Compound	Symmetry	System	Theory	Remark	Result
Rb3PS4	Pnma	-	hybrid DFT (HSE06)	-	optical permittivity ε_opt 3.31; index of refraction (n) 1.82; optical anisotropy Δn 0.007; R (below Eg) 0.084; electronic contribution to the polarizability 24.1 Å³ per formula unit
Ni2FeRhO6	R3	at 300 K	r²SCAN+U	-	phonon frequency below which 50% of the heat is carried for a grain size of 100 nm 111 cm^-1; phonon frequency below which 90% of the heat is carried for a grain size of 100 nm 228 cm^-1
Ca2SnO4	Pbam	electrons	PBEsol on HSE06 bands	-	phonon cutoff energy 81 meV
Ho(TeO3)Cl	Pnma	at 600 K	DFT (r2SCAN)	-	median phonon MFP for thermal transport 5.1 nm; thermal-conductivity-weighted median phonon group velocity 2.0 km/s; median relaxation time of heat-carrying phonons 2.2 ps
SrGe2P2	R-3m	at 300 K	r²SCAN+rVV10	-	lattice thermal conductivity 6.0 W/(m·K); isotopically pure lattice thermal conductivity 6.3 W/(m·K); lattice thermal conductivity at a grain size of 100 nm 4.5 W/(m·K); phononic thermal diffusivity 3.4 mm²/s; CV per unit volume 1.77 MJ/(m³ K); heat-capacity-weighted anharmonic phonon linewidth as a percentage of frequency 1.4
Ba2CuSi2O7	P-421m	at 300 K	DFT (r2SCAN)	-	cubic-to-harmonic force ratio in percent at classical thermal displacements 15; 4ph percentage of the scattering rate of heat-carrying modes 10; wave-like tunneling share of κL in percent 20
AgSbTeO6	P-31c	holes	HSE06 with spin–orbit coupling	-	S (900 K, doping 1e+18 cm⁻³) 831 μV K⁻¹; S (900 K, doping 1e+19 cm⁻³) 633 μV K⁻¹; S (900 K, doping 1e+20 cm⁻³) 434 μV K⁻¹; S (900 K, doping 1e+21 cm⁻³) 233 μV K⁻¹
BaCaSi	Pnma	-	DFT (r2SCAN)	-	square root of the per-axis mean-square displacement (MSD) of Ba at 0 K 0.045 Å; square root of the per-axis mean-square displacement (MSD) of Ca at 0 K 0.055 Å; square root of the per-axis mean-square displacement (MSD) of Si at 0 K 0.060 Å
O′3-type Na3Co2SbO6	-	at 300 K	r²SCAN+U	-	upper cut-off frequency enclosing 50% of the integrated spectral thermal conductivity κ(ω) 84 cm^-1; upper cut-off frequency enclosing 90% of the integrated spectral thermal conductivity κ(ω) 207 cm^-1
MgZrIrIn	F-43m	at 300 K	DFT (r2SCAN)	-	lattice thermal conductivity 5.8 W/(m·K); isotopically pure lattice thermal conductivity 5.9 W/(m·K); lattice thermal conductivity at a grain size of 100 nm 4.3 W/(m·K); phononic thermal diffusivity 2.7 mm²/s; CV per unit volume 2.16 MJ/(m³ K); heat-capacity-weighted anharmonic phonon linewidth as a percentage of frequency 1.2
Sr2ScGaSe5	Cmc21	-	r²SCAN+rVV10 and r²SCAN	signs depend on the cell's orientation	piezoelectric charge constant (d15) 3.4 pC/N; piezoelectric charge constant (d24) -1.2 pC/N; piezoelectric charge constant (d31) 0.6 pC/N; piezoelectric charge constant (d32) 5.8 pC/N; piezoelectric charge constant (d33) -3.3 pC/N
Cu2WTe4	I-42m	conduction electrons	r²SCAN with spin–orbit coupling	The undoped crystal's own electrons and holes change the coefficient by 10 μV/K or more up to 10¹⁸ per cm³ at 600 K and up to 10¹⁹ at 900 K, and the second set's often at heavier doping and lower temperature too. Those values, of which some even have their sign reversed, hang on the gap, and on giving electrons and holes the same relaxation time. r2SCAN usually makes a gap too narrow. HSE06 gives these bands a gap of 0.95 eV	S (300 K, doping 1e+18 cm⁻³) -543 μV K⁻¹; S (300 K, doping 1e+19 cm⁻³) -349 μV K⁻¹; S (300 K, doping 1e+20 cm⁻³) -187 μV K⁻¹; S (300 K, doping 1e+21 cm⁻³) -104 μV K⁻¹